Calculated properties

According to optB88-vdW//rev-vdW-DF2, the reaction TiBr4(g) + 5/2 [AlCl3]2(g) + 7/2 H2(g) → TiAl(s) + 4 AlBrCl2(g) + 7 HCl(g) (remark: this method missed its lab check, putting depositions too far uphill) has a reaction energy without zero-point or thermal corrections of 10.89 eV, a reaction free energy ΔG(T = 200 °C, p_i = 1 bar for each gas) of 7.63 eV, a reaction free energy ΔG(T = 300 °C, p_i = 1 bar for each gas) of 6.98 eV and a reaction free energy ΔG(T = 400 °C, p_i = 1 bar for each gas) of 6.35 eV. According to DFT (r2SCAN), an O atom (bonded to 1 In, 1 Ga and 2 Zn at 1.94 to 2.17 Å) in low-density a-InGaZnO4 (ρ = 5.24 g/cm³) (defect-free, melt-quenched sample 2) (remark: such values missed their lab check; a learned potential made the glass) has an electric quadrupole coupling constant C_Q of the O-17 nucleus of 1.67 MHz and an electric field gradient asymmetry parameter of 0.37. At the PBE0-D3(BJ) on r²SCAN+rVV10 geometries level, the reaction Si-N + H2 → Si-H + H-N of one molecule with one Si-N bond in silicon-rich hydrogenated amorphous silicon nitride (SiN:H) with 13% H (modelled as Si52N56H16) (mean over 3 typical bonds) (remark: barely checked against measurements; the glass is a bond-switching model; probably about 0.2 eV too low, to judge by coupled cluster on molecules; at some sites the attacked bond doesn't fully break; at some sites a higher saddle may lie on the way) shows a TS energy (relative to the isolated molecule and bare glass) of 2.39 eV and an activation energy E_a from the lowest-energy pre-reaction state at the bond of 2.34 eV. According to hybrid DFT (HSE06), V_O near the interface of m-ZrO2 (001) over amorphous SiO2 (layer: amorphous SiO2, distance from interface 1: 4.9 Å, bonded atoms: 2 Si) (remark: one site in one model) has a total spin magnetic moment (q = 0) of 0.00 μ_B and a shortest Si–Si internuclear distance across the vacancy with defect charge q = 0 of 2.50 Å. At the ωB97M-V//ωB97X-D3(BJ) level, the gas-phase dissociative ionization e⁻ + TaCl4(SMe) → TaCl3(SMe) + Cl⁺ + 2 e⁻ (remark: not checked against measurements) shows a thermochemical threshold E_th(0 K) of 16.53 eV. According to HSE06 on r²SCAN geometries, (110) cleavage of LiF (Fm-3m) (lithium and fluorine in the top layer of each fracture surface, split between planes spaced 1.41 Å apart) (remark: not checked against measurements) has a relaxed cleavage energy (sum over both faces, 1×1 cell) of 1.632 J m⁻². According to DFT (PBEsol), H solute at the Σ5(001) twist GB in bcc Mo (1.01 solute atoms/nm²) (remark: the same calculation in r2SCAN missed its lab check) has a min. E_seg, E(most stable segregation site) − E(most stable site in bulk Mo) of -0.97 eV. According to r²SCAN+rVV10, the reaction Si-N + HF → Si-F + H-N of one molecule with one Si-N bond in non-crystalline SiOCN with 11 atom % H (represented by Si40O40N18C10H14) (at one 1.77 Å bond picked as typical, with the attacked Si bonded to 1 O, 2 N and 1 C, and the leaving N to 3 Si at angles of 107° and 122° to the bond, before the molecule comes) (remark: the glass is a bond-switching model) has a q_Bader(attacked Si) of 3.03 e and a Bader charge on the leaving N atom of -2.31 e. At the DFT (r2SCAN) level, an O atom (bonded to 3 In and 2 Zn; to 2 In and 2 Zn without the defect; 3.39 Å from the defect) at an O vacancy holding one H (charge +1; as H on metal; the missing O was bonded to 2 In and 1 Zn; nearest metals In at 2.0 Å, Zn at 2.1 Å, In at 2.2 Å, In at 3.1 Å and Zn at 3.7 Å) in amorphous indium zinc oxide with an atomic In:Zn ratio of 1:1 (remark: such values missed their lab check; a learned potential made the glass; the sign means little, as η is near 1) shows an electric quadrupole coupling constant C_Q of the O-17 nucleus of 1.28 MHz and an electric field gradient asymmetry parameter of 0.99. At the RPBE on rescaled PBEsol geometries level, an unsupported (0001) film with a thickness of 0.2 nm, made of Co (P6_3/mmc) (1 monolayer) shows a maximum atomic magnetic moment of 2.01 μ_B and a signed sum of atomic magnetic moments in the 1-atom cell of 2.01 μ_B. At the DLPNO-CCSD(T)/CBS//B3LYP-D4 plus ωB97M-V/SMD solvation level, the aqueous cleavage of the Si-O bond of SiF3-OSiH3 (a cluster model of SiO2) by F⁻ (3 further explicit waters, etchant at 1 mol/L, associative path) (remark: this method missed its lab check; no saddle was found, so a constrained structure stands in for it; in ωB97M-V/SMD it lies below a neighboring minimum, so is no barrier from that side) shows a first transition-state free energy referenced to the reactants at infinite separation (silicon–fluorine bond formation, 25 °C) of 30.1 kJ mol⁻¹. At the LAK + Landauer transport level, N solute at an asymmetric (10 -6 -4 1)/(8 -6 -2 -9) boundary (θ = 70°) in HCP Ru (minimum-energy arrangement found, solute density 1.99 atoms nm⁻²) (remark: the same calculation in r2SCAN missed its lab check on pure metals' clean boundaries; a lower structure may exist) shows a Δγ_GB (specific resistance change from the clean GB) of 0.016 fΩ m², an area-specific resistance of 0.781 fΩ m², an average probability that an electron coming from the (10 -6 -4 1) grain is reflected of 52.4 %, an average probability that an electron coming from the (8 -6 -2 -9) grain is reflected of 58.1 % and a Landauer conductance per unit area of 0.7073 ×10¹⁵ S/m².